DFT results

Compound, Symmetry, Functional, Remark, Magnetization M [Bohr magnetons per atom]
BiAgOTe, "P4/nmm, tetragonal", r2SCAN+rVV10, -, 0.00
BeBrCl, Cmc21, HSE06+D3, -, 0.00
tungstyl chloride, "Cc, monoclinic", r2SCAN+rVV10, -, 0.00
tavorite lithium iron phosphate hydroxide, -, r2SCAN+rVV10, -, 0.00
ReVO6, "Cm, monoclinic", r2SCAN+rVV10, -, 0.00
HgCdO2, Cm, r2SCAN meta-GGA, -, 0.00
cadmium pyrovanadate, "P-31m, trigonal", r2SCAN+U, -, 0.00
SnMgK, "P4/nmm, tetragonal", r2SCAN meta-GGA, -, 0.00
Y4Cu3Al5, Amm2, r2SCAN meta-GGA, -, 0.00
GaBaSiH, "P3m1, trigonal", DFT (PBE), -, 0.00
TiMnK2Cl6, "Pmc21, orthorhombic", r2SCAN+U+rVV10, -, 0.00
ScMgTe2, "R3m, rhombohedral", r2SCAN meta-GGA, the magnetic order is undecided, 0.23